| crystal | case | method | remark | result |
|---|---|---|---|---|
| near-interface O vacancy in Al2O3/4H-SiC(0001) | 0.5 Å into the amorphous Al2O3 from interface 2, the C face, (000-1), of 4H-SiC against Al2O3, at a site bonded to 1 Al + 1 C | HSE | one site in one model; not converged with the cell's size; this method missed its lab check | thermodynamic charge-state transition energy (0/-2) measured from the valence band top of 4H-SiC 1.56 eV; 0/-2 defect level measured down from the conduction-band bottom of 4H-SiC 1.57 eV; (0/-2) charge transition level above the a-Al2O3 VBM 3.96 eV; E_CBM(a-Al2O3) − ε(0/-2) 1.48 eV |
| O vacancy near the nitrided SiO2/4H-SiC interface (polar faces) | in amorphous SiO2, 5.5 Å from interface 1 (nitrided SiO2 on Si-face 4H-SiC(0001)), site bonded to 2 Si | HISS | one site in one model; a metastable level in HSE06; not converged with the cell's size; the same calculation in HSE06 missed its lab check | thermodynamic charge-state transition energy (+2/+1) measured from the valence band top of 4H-SiC 1.33 eV |